Simulation summary

HISS run on low quartz (silica), P_Si–H_i, N↑ − N↓ equivalent to 0 μB at q = 0 and 1 μB at q = -1 (remark: one charge is never the lowest (negative U)) finished: total mass-weighted distortion ΔQ (0/-1) = 5.80 amu^½ Å, maximum displacement of any atom between the q = 0 and q = -1 geometries = 0.66 angstrom
LAK on r²SCAN geometries run on In-Ga-Zn oxide (amorphous, 1:3:6 metal atomic ratio), Zn atom (neighbours O at 1.99, 2.00 and 2.03 Å; H at 1.61 Å; nearest metal Zn at 2.89 Å; 1.61 Å from the defect) at an O vacancy holding one H (charge -1; as H on metal; the missing O was bonded to 2 Ga and 2 Zn; nearest metals Zn at 1.8 Å, Zn at 2.2 Å, Ga at 2.7 Å, Ga at 3.1 Å and Ga at 3.4 Å) (remark: such values missed their lab check; a learned potential made the glass; it may ionize in a larger cell; metals trap two of the electrons, and in HSE06 such forms are almost never as stable as charge +1) finished: ⁶⁷Zn quadrupole coupling constant (C_Q) = 33.8 MHz, asymmetry parameter of the nuclear quadrupole interaction = 0.45
RPBE ΔSCF on r²SCAN+rVV10 geometries run on clean Rh(111), Si atom (in SiH; bonded to H, and to 3 Rh of the surface) of reacted SiH2 (split into SiH (on Rh) and H (on Rh)), at a coverage of 1.01/nm² (remark: its lab check passed, but had no case like this; other products may be lower) finished: Si 2p3/2 core-level binding energy (CLBE, Fermi-level reference, aligned to one measured peak) = 99.10 eV
harmonic transition-state theory on rev-vdW-DF2 run on SiH3CH3(ads) → CH3(ads) + SiH3(ads) on NbSi2(10-12) (Si termination, Cl precoverage 9.1 nm⁻²), slab cell with a surface area of 1.53 nm² (remark: this method missed its lab check on clean surfaces' barriers; the layer has a lower arrangement that the search missed; the surface itself rearranges; the layer rearranges into a lower form than its reference; the search may have missed a lower arrangement of the layer; may include a further rebuilding of the surface; only an estimate, as no saddle converged) finished: log₁₀ of the reaction probability per gas-surface collision at 300 °C, without blocking by the layer = -14.6
HSE06 on r²SCAN+rVV10 geometries run on monoclinic-phase ZrO2 (P21/c) with 3.12% of anion sites occupied by N and 3.12% by F, fully relaxed Zr32O60N2F2 supercell (remark: not checked against measurements) finished: calculated E_gap (counting any defect levels) = 4.91 eV
LAK with a full core hole on r²SCAN geometries run on In-Ga-Zn oxide (amorphous, 2:1:2 metal atomic ratio), O atom (neighbours Ga at 1.89 Å (which has 4 O), Ga at 1.90 Å (5 O), In at 2.33 Å (6 O), In at 2.48 Å (6 O)), defect-free, melt-quenched sample 7, broadened by 1 eV, energy scale aligned to the experimental peak of ZnO (remark: not checked against measurements; a learned potential made the glass) finished: maximum cross-section σ_max of the 1st of 3 O K-edge absorption peaks = 1.38 Mb, O K-edge XANES peak height (absolute cross section, 2nd of 3 peaks) = 0.83 Mb, O K-edge absorption cross section at the 3rd of 3 peaks = 0.49 Mb
ωB97M-V//ωB97X-D3(BJ) run on gas-phase dissociation Te(NHMe)(NEtMe)⁻ → Te(NEtMe)⁻ + NHMe (remark: not checked against measurements) finished: D(0 K) = 0.63 eV
LAK on r²SCAN geometries run on amorphous In-Ga-Zn oxide (In:Ga:Zn = 4:1:1), In atom (bonded to 6 O at 2.08 to 2.35 Å), defect-free, quenched sample 5 (remark: such values missed their lab check, which had only other elements; a learned potential made the glass) finished: nuclear quadrupole interaction constant C_Q(¹¹⁵In) = 132 MHz
PBEsol run on monoclinic (P21/c) Hf0.5Zr0.5O2 with Al on 6.25% of cation sites and H on 3.12% of anion sites, fully relaxed Hf15Zr15Al2O62H2 supercell, one special quasi-random structure finished: one third of the trace of the static dielectric tensor at fixed strain = 18.9, lowest principal low-frequency permittivity at constant strain, electronic plus ionic = 15.7, intermediate principal low-frequency dielectric constant at constant strain, ionic plus electronic = 19.4, largest principal static εr at constant strain = 21.5
r²SCAN + T-matrix and Boltzmann transport run on 4H-silicon carbide (space group P6_3mc, hexagonal), point defect Ta_i, 4H, q = +3, without phonon-carrier scattering, isotropic average (remark: this method missed its lab check on dopants that give free carriers; the defect's scattering is probably a little low) finished: 300 K lattice thermal conductivity at a defect density of 1E17 cm-3 = 421 W/(m K), phonon heat conductivity for 1 × 10¹⁸ defects per cubic centimetre at 300 K = 376 W/(m K), phonon contribution to the thermal conductivity at 300 K with 1 × 10¹⁹ defects per cm³ = 252 W/(m K), κL at 300 K with 1 × 10²⁰ defects/cm³ = 98.7 W/(m K)
HSE06 run on C on Si's site with added H near the interface of nitrided SiO2 on the polar faces of 4H-SiC, Si-face 4H-SiC(0001)/nitrided SiO2 interface 1, 0.7 Å on the 4H-SiC side (remark: one site in one model; the passivant doesn't stay bonded at the defect; not checked against measurements) finished: passivation reaction energy Er w.r.t. H2 molecules, with the Fermi energy at the centre of the 4H-SiC band gap (negative values exothermic) = -0.64 eV
r²SCAN-D4//ωB97X-D3(BJ) run on gas-phase dissociative electron attachment e⁻ + AsCl2(OiPr) → AsCl(OiPr) + Cl⁻ (remark: not checked against measurements) finished: thermochemical threshold at 0 K = -0.16 eV
r²SCAN run on non-crystalline In-Zn oxide of metal composition In:Zn = 2:1, In atom (neighbours O at 2.03, 2.12, 2.18, 2.24 and 2.26 Å; nearest metal In at 3.08 Å; 3.99 Å from the defect) at an O vacancy (charge +2; the missing O was bonded to 3 In and 1 Zn; nearest metals Zn at 2.1 Å, In at 2.4 Å, In at 2.5 Å, In at 3.0 Å and Zn at 3.7 Å) (remark: not checked against measurements; a learned potential made the glass; includes a lasting rearrangement of the glass; without the cell's charged background, about 0.2 eV higher per unit of positive charge; with the core hole its sign may differ) finished: initial-state In 1s binding energy relative to the average for indium in the defect-free film = 0.18 eV, In 1s binding energy shift without final-state effects, relative to the same atom in the absence of the defect = 0.48 eV
HSE06 run on tetragonal SrTiO3 (space group I4/mcm), Ni on Ti's site, charge -2, spin 1, about C4h symmetry, nucleus: Ni with 6 O at 2.04 Å, part of the defect and with the most spin (remark: transition-metal guests' couplings missed their lab check; much of the isotropic part may be the PAW potential's error; some of the distortion may be the host's own; the orbital term is left out, and may be large) finished: ⁶¹Ni isotropic hyperfine coupling constant a_iso = 73.0 MHz
PBEsol at r²SCAN's lattice run on zinc-blende gallium arsenide, Be_Ga–Sn_Ga, q = 0, point group Cs finished: average distance between the defect Be and its 4 neighbouring As atoms in a supercell of 64 lattice sites sampled at a single k-point = 2.276 angstrom
optB86b-vdW on r²SCAN geometries run on scandium trialuminide (space group Pm-3m, cubic), zirconium impurity atoms dissolved, chemical potentials bounded by the elemental phases or spontaneous vacancy formation, competing compounds not considered (remark: the same calculation in r2SCAN missed its lab check; this route is in doubt) finished: equilibrium Ea for Al-vacancy-assisted diffusion from the ground-state site, Al-rich = 5.45 eV, Q (V_Al mechanism, equilibrium, Sc-rich, from the most stable site) = 2.25 eV
HSE06 run on cristobalite-like germanium diselenide (space group I-42d, tetragonal), point defect Bi_Ge (remark: a charge may not be stable; this method missed its lab check on levels) finished: emission bandwidth at 300 K for electron capture by a center of charge 0 = 0.39 eV
rev-vdW-DF2 run on adsorbed Zn(C2H5)2 on Ru(0001) with preadsorbed Cl at 5.9 atoms/nm², slab cell with a surface area of 1.02 nm² (remark: an adsorbed state may be short-lived; only a state on top of the layer, and a chemisorbed one may have been missed) finished: Zn–C bond length in the adsorbate = 1.95 angstrom, C-C bond length of the adsorbed species = 1.53 angstrom
RPBE at r²SCAN's lattice run on CuAu-I ordered InGaAs2 (space group P-4m2, tetragonal), Si_In–Zn_Ga, In and Ga in alternate (001) planes (the real alloy is mostly random), charge 0, C1 symmetry, local vibrational mode: the 2nd highest of 3 finished: vibrational wavenumber in the harmonic approximation using a cell with 64 sites and a single k point = 358 cm-1
ωB97M-V//ωB97X-D3(BJ) run on gas-phase ligand exchange Ti(N(CH3)2)2Cl2 + SiH2Cl2 → Ti(N(CH3)2)Cl3 + SiH2ClN(CH3)2 finished: Eckart tunnelling factor κ at 100 °C for the highest TS = 1, Eckart tunnelling factor κ at 200 °C for the highest TS = 1, Eckart tunnelling factor κ at 300 °C for the highest TS = 1, Eckart tunnelling factor κ at 400 °C for the highest TS = 1
HSE06 ΔSCF on r²SCAN+rVV10 geometries run on (10-10)-oriented AlN whose outermost Al atoms each carry one OH and whose outermost N atoms each carry one H, Cl atom (bonded to B; accepting an H bond from O; one of 3 alike) of intact adsorbed BCl3, at a coverage of 1.08/nm² (remark: not checked against measurements; the surface is metastable, as it has a lower form; a bond of the surface opens) finished: Cl 2p3/2 binding energy shift relative to Cl bonded to B in gas-phase BCl3 = -3.54 eV
r²SCAN ΔSCF on r²SCAN+rVV10 geometries run on clean monoclinic HfO2(001) surface, F atom (bonded to B, and to Hf of the surface; F-B 1.57 Å, F-surface Hf 2.08 Å) of intact adsorbed BF3, at a coverage of 0.95/nm² (remark: its lab check passed, but had no case like this; the surface is metastable, as it has a lower form; partly dissociated, with a bond stretched by over 18%; at best metastable, as a reacted form is lower; a bond of the surface opens) finished: F 1s binding energy (referenced to the vacuum level of the adsorbate-free surface, calibrated to one measured line) = 692.55 eV
PBEsol (partly with r²SCAN force constants) + T-matrix and Boltzmann transport run on zinc-blende ZnSe (space group F-43m), P on Se's site, charge -1, no free-carrier scattering, 1e20 defects/cm³ (remark: the same calculation in r2SCAN missed its lab check on dopants that give free carriers; the defect's scattering is probably a little low) finished: κ_lat(200 K) = 25.6 W/(m K), κ_lat(400 K) = 11.9 W/(m K), κ_lat(600 K) = 7.39 W/(m K)
rev-vdW-DF2 run on adsorbed CH2C(CH2)N on Ni–Si-terminated NiSi(010) (lattice constants ordered b < a < c) finished: net charge of the adsorbed species by Bader analysis = -1.92 e, ΔΦ_ads at an area of 1.16 nm² per adsorbate = -0.43 eV, harmonic ν_max of the adsorbate = 3115 cm-1